Cs3Cu2I5 in Pnma, on the r2SCAN+rVV10 structure | LC-ωPBE | computed smallest direct band-gap energy Eg,dir: 8.65 eV [observed: band gap 3.8 eV (single crystal)]
orthorhombic caesium lead bromide in Pnma, on the r2SCAN+rVV10 structure | PBE0 | computed smallest direct band-gap energy Eg,dir: 3.27 eV